Task: estimate the spin-polarized r2SCAN+rVV10 on geometries relaxed without spin result for a short-circuited metal-ferroelectric-metal stack of orthorhombic Pca2_1 HfO2(001) with VO2-terminated SrVO3(001) on both sides (8 cation planes thick, cubic perovskite SrVO3 strained to fit the film, abrupt single-domain model, polarization counted from cubic fluorite) (remark: the same calculation in HSE06 missed its lab check; the electrode is strained by up to 7.2%; an electrode reconstructed; sensitive to spin).
Answer: hole injection barrier at the electrode to which the polarization points 1.12 eV